MgMnTeO6 (space group P312, trigonal), neutral tellurium self-interstitial (Te_i), 27-atom supercell, referenced to the pure elements | DFT (r2SCAN) (remark: not the ground state) | formation energy 6.0 eV
K2Na3AuO4 (space group C2/m), neutral K interstitial, 30-atom cell, from the pure elements | SevenNet-0 (machine-learned potential) | formation energy 0.6 eV